| crystal | symmetry | functional | computed energy band gap [eV] |
|---|---|---|---|
| Cs2TeCl4Br2 | I4/mmm | HSE06 hybrid DFT | 3.08 |